Computed values

We ran LAK on r2SCAN geometries on Ge-substituted GaAs (F-43m, As-site dopant fraction 6.25%, dopant concentration 1.4×10²¹ cm⁻³) (periodic array of neutral dopants, at the undoped r2SCAN lattice, no spin-orbit coupling) (remark: not checked against measurements) and found that its Fermi level position below the VBM in a rigid-band model of the undoped host with the same number of holes is 0.342 eV and its N(EF) of the undoped host with rigid bands at the same hole concentration is 6.5e+21 per eV per cm³. We ran RPBE on off-center N on Ni's site in NiSi (Pnma) (remark: not checked against measurements) and found that its formation energy above that of the most favorable N site, at the Ni-rich extreme where the formation energy of a native defect falls to zero is 0.25 eV, its formation energy above that of the most favorable N site, at the Si-rich extreme where the formation energy of a native defect falls to zero is 0.00 eV and its formation energy above that of the most favorable N site, for chemical potentials at the middle of their allowed range is 0.00 eV. We ran harmonic transition-state theory on rev-vdW-DF2 on the reaction C2H6* → C2H5* + H* on Si-terminated ZrSi2(021) (axes c < a < b) (remark: this method missed its lab check on barriers; the barrier may be too low, as DFT didn't follow the whole path) and found that its log10 k_fwd (s⁻¹) at 200 °C is -0.6, its log10 k_fwd (s⁻¹) at 300 °C is 1.4, its log10 k_fwd (s⁻¹) at 400 °C is 2.8, its log10 kb (s⁻¹ per site, unit coverages) at 300 °C is -4.1 and its log10 of the reactive uptake coefficient per gas-surface collision at T = 300 °C is -10.8. When the reaction CH3N(C)CH3* → CH3N(C)CH2* + H* on Al/Co-terminated CoAl(110) is calculated with harmonic transition-state theory on RPBE//rev-vdW-DF2, the log10 k_fwd (s⁻¹) at 200 °C is -2.0, the log10 k_fwd (s⁻¹) at 300 °C is 0.7, the log10 k_fwd (s⁻¹) at 400 °C is 2.5 and the log10 kb (s⁻¹ per site, unit coverages) at 300 °C is 3.8. We ran LAK on r2SCAN geometries on a Ga atom (bonded to 4 O; 3.15 Å from the defect) at interstitial H (charge -1; as H on metal; nearest metals In at 1.8 Å, Zn at 2.2 Å, Zn at 2.9 Å, Zn at 2.9 Å and Ga at 3.1 Å) in a-InGaZnO (In:Ga:Zn = 1:3:2) (remark: such values missed their lab check; a learned potential made the glass; usually not the lowest form at this charge; includes a lasting rearrangement of the glass) and found that its ⁷¹Ga quadrupole coupling C_Q (eQV_zz/h) is 17.4 MHz. We ran ωB97X-D3(BJ) on gaseous Sr(O2CH) (name: (formato)strontium) and found that its central atom–ligand distance d(Sr–O) is 2.434 Å and its O–Sr–O interatomic angle is 54 degrees. When the reactant complex of the gas-phase reaction MoH2Cp2 + HOSiH2OSiH2OH → MoH(OSiH2OSiH2OH)Cp2 + H2 (singlet; path: proton relay through the neighboring OH; second reactant: a molecular model of a pair of neighbouring silanols; surface modeled: silica) is calculated with PBE0-D3(BJ)//ωB97X-D3(BJ) (remark: not checked against measurements), the ΔH(298 K) relative to separated reactants is -61.8 kJ mol⁻¹. We ran LAK on r2SCAN geometries on 3C-SiC (F-43m) with Sb on 3.12% of the Si sites (1.5×10²¹ cm⁻³) (periodic array of neutral dopants, at the undoped r2SCAN lattice, no spin-orbit coupling) (remark: not checked against measurements) and found that its electron Fermi energy referenced to the conduction band edge is 0.623 eV. When the reaction O-Hf(NEt2)3* + H2O + H2O → O-Hf(NEt2)2(OH)* + HNEt2 + H2O (co-reactant's ligand exchange; following O-H* + Hf(NEt2)4 → O-Hf(NEt2)3* + HNEt2; the grafted Hf is bonded to one O and one OH of the surface) on α-cristobalite SiO2(101) surface with a single-silanol density of 4.9 nm⁻² (1.63 nm² cell) is calculated with HSE06-D3(BJ)//r2SCAN+rVV10 (remark: not checked against measurements; other bonds change too), the reaction energy after desorption of the gaseous product, relative to the separated reactants is -1.26 eV, the product-complex energy relative to the separated reactants (products adsorbed, not yet desorbed) is -1.97 eV and the E_des (both gaseous products together) is 0.72 eV. We ran r2SCAN on r2SCAN+rVV10 geometries on an O atom (bonded to C and Si, and to Ti of the surface) of intact adsorbed SiMe3(OMe) on TiN(100) (clean surface) (coverage 0.86 per nm²) and found that its Q_Bader of O (ground state) is -1.39 e. When a free-standing (001) film of 6 cation layers cut from polar orthorhombic (Pca21) HfO2 (polar axis c, 1×2 cell, with 2 × (OH⁻ added on the positive face and H⁺ added on the negative face), doped with 1 Al for Hf and 1 F for O per 52 Å² cell, dopants in the outermost cation layer at the polarization's negative face) is calculated with LDA on r2SCAN+rVV10 geometries (remark: not checked against measurements), the solution energy (taking up corundum and HF and giving off monoclinic HfO2 and H2O) is -1.603 eV per Al. When beta-LiPb (Pm-3m) is calculated with r2SCAN + SOC (remark: not checked against measurements; the lattice has imaginary phonons at 295 K in one or more functionals), the spin-summed Fermi surface area is 29.4 Å⁻², the mean Fermi velocity vF is 12.9 ×10⁵ m/s and the N(EF) is 0.339 states/(eV atom). When an O atom (bonded to 3 In at 2.05 to 2.12 Å) in a-InGaZnO (In:Ga:Zn = 5:1:3) (defect-free, quenched sample 3) is calculated with LAK on r2SCAN geometries (remark: such values missed their lab check; a learned potential made the glass), the ¹⁷O quadrupole coupling constant (C_Q) is 4.18 MHz. We ran CCSD(T)//PBE0-D3(BJ) on the gas-phase reaction Zr(nPr)(OMe)3 → Zr(OMe)3 + nPr (remark: not checked against measurements) and found that its bond strength as the dissociation enthalpy at T = 298 K is 279.3 kJ mol⁻¹. When Be on Ga's site at the coherent twin boundary on (111) in GaP (F-43m) (a rotation twin, charge -1) is calculated with r2SCAN (VASP) (remark: not checked against measurements; uncertain by about 0.005 eV from the potential step across the fault), the dopant segregation energy at the site closest to the fault plane, taken from the side of the polar fault with the lower dopant energy, negative values meaning segregation is favored is 0.032 eV and the dopant segregation energy at the most favorable site near the fault, taken from the side of the polar fault with the lower dopant energy, negative values meaning segregation is favored is 0.001 eV. We ran ωB97X-D3(BJ) on the transition state of the gas-phase oxidative addition RhH(CO)3 + HI → RhH2I(CO)3 (singlet path) and found that its imag. freq. (abs. value) is 138 1/cm and its Hirshfeld partial charge summed over the first reactant's atoms is 0.02 e. We ran rev-vdW-DF2 on SiMe3(NEt2) adsorbed on bare Co(0001) (coverage 0.68 per nm², reacted: split into SiC6H16N (on Co) and CH3 (on Co), 1 Si-C bond opened) (remark: the same calculation in r2SCAN+rVV10 missed its lab check; other products may be lower) and found that its adsorption energy of the reacted state relative to the gas-phase molecule (negative if exothermic) is -1.37 eV. We ran r2SCAN ΔSCF on r2SCAN+rVV10 geometries on a surface O atom (bonded to Ga and In, and to In of the adsorbate; 0.5 Å below the adsorbate-free surface's top heavy atom) beside the adsorbed product of the step O-In(acac)2* + H2O → O-In(OH)(acac)* + Hacac (earlier: In(acac)3 binds at O-H and loses acac as Hacac) on am-InGaZnO4 with a surface OH concentration of 6.9 per nm² (coverage 0.86 per nm²) (remark: its lab check passed, but had no case like this; one small patch, and a learned potential made the glass; the surface is metastable, as it has a lower form; the product may have lower forms) and found that its binding energy Eb of the oxygen 1s level with respect to the vacuum level of the surface without adsorbates (calibrated to one measured line) is 534.82 eV, its XPS chemical shift of O 1s from the substrate component is 0.27 eV, its initial-state contribution to the O 1s core-level shift relative to the substrate peak is -0.08 eV and its final-state component of the O 1s CLS (referenced to the substrate line) is 0.35 eV. We ran r2SCAN+rVV10//rev-vdW-DF2 on Rh(111) with adsorbed CHF3 (remark: the same calculation in rev-vdW-DF2 missed its lab check on binding energies; the slab's lower magnetic state isn't used) and found that its Gibbs adsorption energy within the harmonic approximation at 200 °C and 10 Pa is 0.78 eV, its Gibbs adsorption energy within the harmonic approximation at 300 °C and 10 Pa is 0.98 eV and its Gibbs adsorption energy within the harmonic approximation at 400 °C and 10 Pa is 1.19 eV. We ran r2SCAN on Co on Nb's site in NbN (P-6m2) (remark: not checked against measurements) and found that its dissolution energy of Co with elemental bulk Co and Nb as reference states is 3.56 eV. When the dissociation of Ru(TMM)(CO)* into Ru(CO)* and TMM* on Ru(0001) (tmm: trimethylenemethane) is calculated with rev-vdW-DF2 (remark: close to its periodic image, so may depend on the cell's size), the Ru-C separation at the saddle point for the dissociating bond is 3.08 Å, the transition-state imaginary-mode wavenumber with immobile slab atoms, sign dropped is 68 1/cm, the net Bader charge of the adsorbate at the transition state is -0.92 e and the ZPE correction to the forward barrier is 0.04 eV. We ran r2SCAN-D4//ωB97M-V on the gas-phase reaction Ti(iBu)4 → TiH(iBu)3 + Me2C=CH2 (remark: not checked against measurements; the saddle lies below the separated products) and found that its single-step barrier height in enthalpy at 298 K is 110.1 kJ mol⁻¹. When a free-standing HfO2 slab (parent phase: polar orthorhombic Pca21, orientation: (110), cation layers: 8) (polar axis c, with 3 HCl taken up on each face per 36 Å² cell) is calculated with one-shot HSE06 on r2SCAN+rVV10 orbitals and geometries (remark: not checked against measurements; some molecules are loosely bound and turn easily; sensitive to the arrangement of H; the k-mesh can miss a band edge), the χ (from bulk CBM, face with higher E_vac) is 3.18 eV and the depth of the bulk conduction band minimum below vacuum on the lower-vacuum-level side is 3.01 eV. When the band of the umbrella of SiH3 bonded to Si (one mode per cell) at the reacting site after the step Si2H6(g) → Si2H5* + H* (at the two atoms of one dimer (bare Si and bare Si)) on clean Si0.25Ge0.75(001)-2×1 (2.5 nm² cell) is calculated with PBEsol (remark: not checked against measurements; the product may have lower forms; rough, from few k-points), the IIR per cell (in-plane, x + y) is 500 km/mol. When a parallel bilayer of GaSe-type AlTe on InSe in AbbA BccB stacking (sites lettered from the bottom, anions in capitals, strained to a common lattice) is calculated with LDA (remark: not checked against measurements), the calculated energy gap is 1.09 eV. When interstitial Ag in 4H-SiC (P63mc) (net spin 1 μB at charge 0 and 0 μB at charge -1, in a metastable form at charge 0) is calculated with DD-r2SCAN (remark: one charge is never the lowest (negative U); such barriers missed their lab check, and real ones can be far lower), the ΔEb for electron capture, q = 0 (classical, from potential energy curves along the configuration coordinate) is 0.52 eV, the activation barrier for capture of an electron at charge 0, Marcus model is 0.34 eV and the activation barrier for capture of a hole at charge -1, Marcus model is 1.88 eV. We ran rev-vdW-DF2//r2SCAN+rVV10 on the reaction CH3* → CH3(g) (desorption of a radical) at a surface Ga atom on otherwise clean GaAs(110) (a neighbouring As bears nothing, 1.35 nm² cell) (remark: not checked against measurements) and found that its desorption reaction energy is 1.41 eV. We ran ωB97M-V//PBE0-D3(BJ) on gaseous MoCl3(OH)2 and found that its ground-state multiplicity is 2. We ran ωB97M-V//PBE0-D3(BJ) on the gas-phase reaction WF6 + SiH4 → WHF5 + SiH3F (remark: not checked against measurements) and found that its one-step activation enthalpy at 298 K relative to the separated reactants is 109.2 kJ mol⁻¹, its Gibbs free energy of activation at 298 K and 1 bar (one step, relative to separated reactants) is 147 kJ mol⁻¹, its Gibbs free energy of activation at 500 K and 1 bar (one step, relative to separated reactants) is 174 kJ mol⁻¹ and its Gibbs free energy of activation at 700 K and 1 bar (one step, relative to separated reactants) is 202 kJ mol⁻¹. We ran transition-state theory on rev-vdW-DF2//r2SCAN+rVV10 on the reaction N-[C2H6ClSi]* + MoO2Cl2 → N-MoOCl2(O[C2H6ClSi])* at a full inhibitor layer of dichlorodimethylsilane (bound by SiMe2Cl2 + H* → SiC2H6Cl* + HCl; 2.6 per nm²) on a-Si3N4 with 4.3 NH2/nm² and 4.3 NH/nm² (1.16 nm² cell, gas at 10 Pa) (remark: not checked against measurements; an unconfirmed saddle; its edge-sharing tetrahedra may be unusually reactive; one patch of a glass that a learned potential made; the slab has a lower form; with estimated vibrations) and found that its common logarithm of the net per-site reaction rate in s⁻¹ at 250 °C, competition from other reactions ignored is -17.4, its common logarithm of the net per-site reaction rate in s⁻¹ at 400 °C, competition from other reactions ignored is -13.9 and its common logarithm of the net per-site reaction rate in s⁻¹ at 550 °C, competition from other reactions ignored is -12.2. When dichlorobis(cyclopentadienyl)hafnium adsorbed on a full inhibitor layer of aniline (bound by aniline → C6H6N* + ½ H2; 2.0 per nm²) on bare tungsten(110) (1.48 nm² cell) is calculated with optB88-vdW//r2SCAN+rVV10 (remark: not checked against measurements), the energy change on adsorption of the intact molecule (negative if bound) is -1.09 eV. We ran r2SCAN on r2SCAN+rVV10 geometries on a Cl atom (bonded to 3 Cu of the surface) of reacted SiMeCl3 (split into CH3Cl2Si (on Cu) and Cl (on Cu)) on bare Cu(111) (coverage 1.14 per nm²) (remark: other products may be lower) and found that its Q_Bader of Cl (ground state) is -0.54 e, its Bader charge on Cl in the core-hole state, including the charge of the hole is -0.03 e and its extra electrons in the adsorbate's Bader volumes with the core hole relative to the ground state (overestimate of charge transfer) is 0.55.